According to r²SCAN+rVV10//rev-vdW-DF2, scandium trialuminide(210) surface (Pm-3m, cubic) (outer planes as cut: Al2/AlSc/Al2/AlSc at depths of 0.0/0.9/1.8/2.7 Å) (remark: not checked against measurements) has a specific surface energy (at mid-range chemical potentials) of 1.81 J/m^2. According to rev-vdW-DF2//r²SCAN+rVV10, Br adsorbed on clean Ge(100)-p(2×2) with tilted dimers, 6.3 atoms/nm² (1.28 nm² cell) (remark: r2SCAN+rVV10 missed its lab check on level shifts) has a change in vacuum level on surface modification, aligned to the potential in the slab interior of 1.07 eV. According to transition-state theory on rev-vdW-DF2//r²SCAN+rVV10, the reaction Ru(dmbd)(CO)3 → Ru(dmbd)(CO)2* + CO (Ru(dmbd)(CO)3 = tricarbonyl(2,3-dimethylbutadiene)ruthenium) at a full inhibitor layer of acetic acid (bound by AcOH + OH* → C2H3O2* + H2O; 0.7 per nm²) on SiOCH, modeled as methylated amorphous SiO<sub>2</sub> with 2.8 Si-CH<sub>3</sub> and 1.4 OH per nm² (1.45 nm² cell, gas at 10 Pa) (remark: not checked against measurements; an unconfirmed saddle; one patch of a glass that a learned potential made; the slab may have a lower form; with estimated vibrations) has a log10 of the net rate per site in s⁻¹ at 150 °C, ignoring competing reactions of -16.0, a log10 of the net rate per site in s⁻¹ at 250 °C, ignoring competing reactions of -13.2 and a log10 of the net rate per site in s⁻¹ at 350 °C, ignoring competing reactions of -11.4. According to r²SCAN+rVV10, the reaction O-H* + Ru(tmm)(CO)3 → O-Ru(CO)3(tmm·H)* (Ru(tmm)(CO)3 = tricarbonyl(trimethylenemethane)ruthenium) at a full inhibitor layer of trimethoxy(propyl)silane (bound by Si(nPr)(OMe)3 + H* → SiC5H13O2* + CH4O; 1.6 per nm²) on a-Ta<sub>2</sub>O<sub>5</sub> with an OH site density of 4.7 sites/nm² (1.27 nm² cell) (remark: not checked against measurements; a higher saddle may lie on the way; an unconfirmed saddle; one patch of a glass that a learned potential made; the slab has a lower form) has a TS energy relative to separated reactants of 0.74 eV, an activation barrier from the adsorbed state of 1.44 eV and an inhibitor-induced shift in transition-state energy (inhibited minus uninhibited surface, each at its best site) of 0.48 eV. At the r²SCAN-D4//ωB97X-D3(BJ) level, SiCl(OH<sub>2</sub>)⁺ formation from gas-phase SiCl<sub>2</sub>(OH<sub>2</sub>) (e⁻ + SiCl<sub>2</sub>(OH<sub>2</sub>) → SiCl(OH<sub>2</sub>)⁺ + Cl + 2e⁻) (remark: not checked against measurements) shows a thermochemical threshold at 0 K of 10.81 eV. According to ωB97M-V//ωB97X-D3(BJ), the gas-phase abstraction Pt(MeCp)(CH3)3 + CH3 → Pt(cyclo[C(CH2)CHCHCHCH])(CH3)3 + CH4 has a quantum tunnelling correction factor at 100 °C from the Eckart model for the highest transition state of 9.6, a quantum tunnelling correction factor at 200 °C from the Eckart model for the highest transition state of 3.7, a quantum tunnelling correction factor at 300 °C from the Eckart model for the highest transition state of 2.4 and a quantum tunnelling correction factor at 400 °C from the Eckart model for the highest transition state of 1.9. At the transition-state theory on ωB97M(2)//PBE0-D3(BJ) level, the gas-phase reaction SiMe(OMe)3 + H2O → Si(OH)(OMe)3 + CH4 (remark: not checked against measurements; the barrier from the reactants' complex may be much higher) shows a log10 of the pseudo-first-order rate coefficient (s⁻¹) at 200 °C under 100 Pa of the co-reactant of -18.2, a log10 of the pseudo-first-order rate coefficient (s⁻¹) at 300 °C under 100 Pa of the co-reactant of -14.8 and a log10 of the pseudo-first-order rate coefficient (s⁻¹) at 400 °C under 100 Pa of the co-reactant of -12.3. At the DFT-r2SCAN level, an O atom (bonded to 2 In and 1 Ga; 2.82 Å from the defect) at an O vacancy holding one H (charge +1; as H on metal; the missing O was bonded to 2 In, 1 Ga and 1 Zn; nearest metals Ga at 1.7 Å, In at 2.4 Å, Zn at 2.6 Å, In at 2.8 Å and Zn at 3.2 Å) in amorphous InGaZnO<sub>4</sub> (remark: such values missed their lab check; a learned potential made the glass) shows a C_Q(¹⁷O) of 5.90 MHz and a η<sub>Q</sub> of 0.34. According to DFT-PBEsol, wurtzite-phase Al<sub>0.75</sub>Sc<sub>0.25</sub>N in which phosphorus occupies 8.33% of the anion positions (stress-free, one quasi-random Al36Sc12P4N44 cell) has a longitudinal wave velocity along the c axis at constant electric displacement of 8.95 km s⁻¹. According to transition-state theory with Eckart tunneling on ωB97M-V//ωB97X-D3(BJ), the vapor-phase ligand metathesis of SiF<sub>4</sub> with Zn(C<sub>2</sub>H<sub>5</sub>)<sub>2</sub> giving SiF<sub>3</sub>CH<sub>2</sub>CH<sub>3</sub> and Zn(C<sub>2</sub>H<sub>5</sub>)F (remark: not checked against measurements) has a log10 k<sub>HPL</sub> at 100 °C (k in cm³/molecule/s) of -25.7, a log10 k<sub>HPL</sub> at 200 °C (k in cm³/molecule/s) of -23.4, a log10 k<sub>HPL</sub> at 300 °C (k in cm³/molecule/s) of -21.9 and a log10 k<sub>HPL</sub> at 400 °C (k in cm³/molecule/s) of -20.8. According to r²SCAN + T-matrix and Boltzmann transport, interstitial Al in zinc-blende InP (F-43m) (charge +3, no free-carrier scattering, 1e20 defects/cm³) (remark: this method missed its lab check on dopants that give free carriers; the defect's scattering is probably a little low) has an average rate of phonon scattering by defects at 0.5 THz from bond-stiffness changes alone of 0.011 ns⁻¹, an average rate of phonon scattering by defects at 1 THz from bond-stiffness changes alone of 0.71 ns⁻¹, an average rate of phonon scattering by defects at 1.5 THz from bond-stiffness changes alone of 32 ns⁻¹, an average rate of phonon scattering by defects at 2 THz from bond-stiffness changes alone of 82 ns⁻¹ and an average rate of phonon scattering by defects at 3 THz from bond-stiffness changes alone of 58 ns⁻¹. At the LAK on r²SCAN geometries level, a Ga atom (bonded to 5 O; 3.52 Å from the defect) at an O vacancy holding one H (charge +1; as H on metal; the missing O was bonded to 3 In and 1 Ga; nearest metals In at 2.0 Å, In at 2.2 Å, In at 2.3 Å, Ga at 2.9 Å and In at 3.7 Å) in amorphous In-Ga-O with In:Ga = 3:1 (remark: such values missed their lab check; a learned potential made the glass) shows a ⁷¹Ga quadrupole coupling C_Q (eQV_zz/h) of 16.7 MHz.